Computed values

Crystal & Symmetry & System & Functional & Result \\
\hline
Re2MoS5Te & P3m1 & - & HISS & total magnetic moment per atom 0.2 Bohr magnetons per atom \\
intermetallic Pd4AuSn & No. 12 & uniaxial strain ε = +0.75% along [001] & DFT-PBEsol & atomic volume 16 A^3/atom \\
intermetallic HfTaRh2 & No. 2 & - & DFT-PBEsol & enthalpy of formation -0.6 eV atom⁻¹ \\
intermetallic Ca2AuGa3 & No. 8 & -2.4% axial strain along [001] at fixed cross-section & DFT (r2SCAN) & mean nearest-neighbour distance 2.761 Å; minimum first-shell distance around Ga 2.605 Å; longest Ga–X distance (X = first-shell neighbor) 3.307 Å \\